At the r2SCAN on HSE06 geometries level, the H_i-Va_Al complex in theta-aluminium oxide (space group C2/m) (charge -1, spin 1/2, on the Al site with 4 O at a mean 1.77 Å, about Cs symmetry, nucleus: Al with 6 O at 1.85 to 2.04 Å, 1.89 Å from the atom with the most spin, mean of 2 alike) (remark: the isotropic part lacks core polarization) shows an a_iso(²⁷Al) of -24.7 MHz and a ²⁷Al anisotropic hyperfine constant b (A∥ = a + 2b) of 1.04 MHz.